Simulation summary

With r²SCANh, we obtain for CaMg₂AsSb (P3m1) a calculated smallest direct gap of 2.004 eV.